DFT results

At the r2SCAN level, rhombohedral Mo3TiC4 (space group No. 166) shows an incompressibility of 337 GPa. According to r²SCAN+rVV10, monoclinic CaBiO5P (space group No. 14) has an incompressibility of 81 GPa. According to r²SCAN+rVV10, Th3OsH4O4 (space group P4/mmm) has an incompressibility of 175 GPa. According to r²SCAN+rVV10, trigonal KAsTeO6 (space group No. 149) has an incompressibility of 70 GPa. At the r2SCAN level, tetragonal NiMnLaSi2 (space group No. 129) shows an incompressibility of 103 GPa. According to r²SCAN+rVV10, triclinic Cs8CrO5N9F (space group No. 1) has an incompressibility of 18 GPa. According to r2SCAN, tetragonal Ni3CoMn3Mg (space group No. 129) has an incompressibility of 151 GPa. At the r²SCAN+U level, cubic MoIrO6 (space group No. 201) shows an incompressibility of 53 GPa. At the r²SCAN+U level, tetragonal RuTiO4 (space group No. 109) shows an incompressibility of 248 GPa. At the r²SCAN+rVV10 level, Cu3AsS4 (space group I-42m) shows an incompressibility of 86 GPa. At the r2SCAN level, Mn4As3 (space group C2/m) shows an incompressibility of 66 GPa. According to r2SCAN, monoclinic V4YO8 (space group No. 14) has an incompressibility of 191 GPa. At the r2SCAN level, cubic dimanganese phosphide (space group No. 225) shows an incompressibility of 69 GPa. According to r2SCAN, tetragonal Be4SiO3N2 (space group No. 119) has an incompressibility of 230 GPa. According to r²SCAN+U, rhombohedral VCrFe2O6 (space group No. 146) has an incompressibility of 220 GPa. According to r2SCAN, monoclinic HfYLaSrO6 (space group No. 4) has an incompressibility of 154 GPa. According to r2SCAN, tetragonal Mn2MgN2 (space group No. 137) has an incompressibility of 112 GPa. At the r²SCAN+U level, O1-cobalt(IV) oxide shows an incompressibility of 58 GPa. At the r²SCAN+U level, orthorhombic CuAlO5As (space group No. 62) shows an incompressibility of 115 GPa. At the r2SCAN level, orthorhombic RuFeGe (space group No. 62) shows an incompressibility of 197 GPa. According to r²SCAN+rVV10, triclinic Sb8Se3S9 (space group No. 2) has an incompressibility of 29 GPa. According to r2SCAN, Hf4CrC3P2 (space group P-3m1) has an incompressibility of 190 GPa. According to r2SCAN, Ti4MoNi3 (space group Cmcm) has an incompressibility of 166 GPa. At the r2SCAN level, orthorhombic PtRhCo6 (space group No. 51) shows an incompressibility of 229 GPa. According to r2SCAN, hexagonal WZnN2 (space group No. 194) has an incompressibility of 289 GPa. At the r2SCAN level, rhombohedral Rh8La3Li (space group No. 160) shows an incompressibility of 140 GPa. According to r2SCAN, cubic NbNa7O6 (space group No. 198) has an incompressibility of 49 GPa. According to r2SCAN, cubic Al2IrOs3Ta2 (space group No. 224) has an incompressibility of 279 GPa. At the r2SCAN level, Bi5Mn7O18 (space group P-1) shows an incompressibility of 134 GPa. At the r²SCAN+rVV10 level, tetragonal SnMgAg2Se4 (space group No. 121) shows an incompressibility of 52 GPa. At the r2SCAN level, orthorhombic V2Zn3N5 (space group No. 36) shows an incompressibility of 170 GPa. According to r²SCAN+rVV10, orthorhombic BiPb2TlO4 (space group No. 35) has an incompressibility of 31 GPa.